Simulation summary

InGaZnO₄ (amorphous, low density, 4.75 g/cm³), O atom (bonded to 2 In and 1 Zn; 2.90 Å from the defect) at interstitial H (charge +1; as a hydroxyl; nearest metals In at 2.7 Å, In at 2.8 Å, Zn at 2.9 Å, In at 3.2 Å and In at 3.6 Å) by r²SCAN (remark: not checked against measurements; a learned potential made the glass; includes a lasting rearrangement of the glass; without the cell's charged background, about 0.2 eV higher per unit of positive charge; with the core hole its sign may differ) -> O 1s BE shift (initial state only) vs. mean O BE of the defect-free film 0.01 eV, O 1s binding energy shift in the initial-state approximation, relative to the same atom without the defect 0.52 eV